First-principles data

According to r2SCAN+rVV10, Ba3Ge2P4 (C2/c) has a VBM-referenced center of mass of the occupied P 3p partial DOS of -1.85 eV. According to r2SCAN+rVV10, Na4Sc3UTe8 (R-3m, rhombohedral) has a VBM-referenced center of mass of the occupied Te 5s partial DOS of -11.40 eV, a Te 5p orbital occupancy per atom of 4.8 and a VBM-referenced center of mass of the occupied Te 5p partial DOS of -3.00 eV. At the r2SCAN+rVV10 level, BaYAuTe3 (C2/m) shows a VBM-referenced center of mass of the occupied Te 5s partial DOS of -11.00 eV, a Te 5p orbital occupancy per atom of 4.9 and a VBM-referenced center of mass of the occupied Te 5p partial DOS of -2.51 eV. At the r2SCAN+rVV10 level, SrCuSbSe3 (P21/m) shows a VBM-referenced center of mass of the occupied Se 4p partial DOS of -3.19 eV. At the r2SCAN level, Cd2GeP4 (Pnma) shows a VBM-referenced center of mass of the occupied P 3p partial DOS of -3.53 eV. According to r2SCAN, LiBaBiS3 (Pnma, orthorhombic) has a VBM-referenced center of mass of the occupied S 3p partial DOS of -2.00 eV. According to r2SCAN+U, RbK2NpCl6 (P21/c) has a VBM-referenced center of mass of the occupied Np 5f partial DOS of -0.26 eV, a Cl 3p orbital occupancy per atom of 5.6 and a VBM-referenced center of mass of the occupied Cl 3p partial DOS of -3.10 eV. According to r2SCAN+rVV10, Cs2TaI2Br4 (I4/mmm, tetragonal) has a VBM-referenced center of mass of the occupied Br 4p partial DOS of -3.93 eV. At the r2SCAN+U level, TlNiCl3 (P63/mmc) shows a VBM-referenced center of mass of the occupied Cl 3p partial DOS of -1.74 eV. At the r2SCAN level, NiInCr4S8 (F-43m, cubic) shows a VBM-referenced center of mass of the occupied Cr 3d partial DOS of -2.64 eV, a S 3p orbital occupancy per atom of 4.7 and a VBM-referenced center of mass of the occupied S 3p partial DOS of -3.75 eV. At the r2SCAN+rVV10 level, C6H4Br2S3 (P2_1/c, monoclinic) shows a VBM-referenced center of mass of the occupied Br 4p partial DOS of -3.44 eV. According to r2SCAN+U+rVV10, RbCu2ZrCl8 (P-1) has a VBM-referenced center of mass of the occupied Cl 3p partial DOS of -2.71 eV. At the r2SCAN+rVV10 level, Ag3TeS3I (R3m, rhombohedral) shows a VBM-referenced center of mass of the occupied S 3p partial DOS of -3.06 eV, an I 5p orbital occupancy per atom of 5.5 and a VBM-referenced center of mass of the occupied I 5p partial DOS of -1.78 eV. At the r2SCAN+rVV10 level, CsGaI4 (I-4, tetragonal) shows a VBM-referenced center of mass of the occupied I 5p partial DOS of -1.20 eV. At the r2SCAN+rVV10 level, Ag14Sn2Te9 (P-1, triclinic) shows a VBM-referenced center of mass of the occupied Te 5s partial DOS of -11.53 eV, a Te 5p orbital occupancy per atom of 4.6 and a VBM-referenced center of mass of the occupied Te 5p partial DOS of -2.96 eV. According to r2SCAN+rVV10, ordered GeSe0.5S0.5 (R3m, rhombohedral) has a VBM-referenced center of mass of the occupied S 3p partial DOS of -4.18 eV. At the r2SCAN+rVV10 level, Rb2GeTeSeS (C2/m, monoclinic) shows a VBM-referenced center of mass of the occupied S 3p partial DOS of -2.74 eV. At the r2SCAN+rVV10 level, PbHgBr2 (R-3m, rhombohedral) shows a VBM-referenced center of mass of the occupied Br 4p partial DOS of -2.69 eV. At the r2SCAN+rVV10 level, RbGaGeS4 (P2_1, monoclinic) shows a VBM-referenced center of mass of the occupied Ge 4s partial DOS of -9.67 eV, a Ge 4p orbital occupancy per atom of 2.2, a S 3p orbital occupancy per atom of 4.7 and a VBM-referenced center of mass of the occupied S 3p partial DOS of -1.89 eV. At the r2SCAN level, Na3Cr3SnS8 (R-3m) shows a VBM-referenced center of mass of the occupied S 3p partial DOS of -2.30 eV. At the r2SCAN+rVV10 level, 3R-Lu2CCl2 shows a VBM-referenced center of mass of the occupied Cl 3p partial DOS of -4.11 eV. According to r2SCAN+rVV10, SrLaAgTe3 (P2_1/m, monoclinic) has a VBM-referenced center of mass of the occupied Te 5s partial DOS of -10.49 eV, a Te 5p orbital occupancy per atom of 4.9 and a VBM-referenced center of mass of the occupied Te 5p partial DOS of -1.97 eV. At the r2SCAN+rVV10 level, Rb3Pu2TiSe6 (C2/m) shows a VBM-referenced center of mass of the occupied Ti 3d partial DOS of -2.14 eV, a Se 4p orbital occupancy per atom of 4.8 and a VBM-referenced center of mass of the occupied Se 4p partial DOS of -2.84 eV. According to r2SCAN+rVV10, In2Te5(I) (Cc, monoclinic) has a VBM-referenced center of mass of the occupied Te 5p partial DOS of -2.35 eV. At the r2SCAN+rVV10 level, PuHBr2 (P6_3/mmc, hexagonal) shows a VBM-referenced center of mass of the occupied Br 4p partial DOS of -3.50 eV. At the r2SCAN+rVV10 level, Na3CdIn3Cl8 (R-3m, rhombohedral) shows a VBM-referenced center of mass of the occupied Cl 3p partial DOS of -2.47 eV. According to r2SCAN+rVV10, Fr2MnTe2S6 (P-3c1, trigonal) has a VBM-referenced center of mass of the occupied S 3p partial DOS of -2.64 eV. At the r2SCAN+rVV10 level, K3La3SnS8 (R-3m, rhombohedral) shows a VBM-referenced center of mass of the occupied Sn 5s partial DOS of -6.80 eV, a Sn 5p orbital occupancy per atom of 1.9, a S 3p orbital occupancy per atom of 4.9 and a VBM-referenced center of mass of the occupied S 3p partial DOS of -1.05 eV. At the r2SCAN+rVV10 level, RbAg2PS4 (I-42m, tetragonal) shows a VBM-referenced center of mass of the occupied S 3p partial DOS of -3.41 eV. According to r2SCAN, RbNd2CuS4 (Cmcm, orthorhombic) has a VBM-referenced center of mass of the occupied S 3p partial DOS of -2.70 eV. At the r2SCAN+rVV10 level, KLuMgTe3 (Cmcm) shows a VBM-referenced center of mass of the occupied Te 5s partial DOS of -10.27 eV, a Te 5p orbital occupancy per atom of 4.9 and a VBM-referenced center of mass of the occupied Te 5p partial DOS of -1.80 eV. At the r2SCAN level, NiIn2S4 (Imma, orthorhombic) shows a VBM-referenced center of mass of the occupied S 3p partial DOS of -2.78 eV.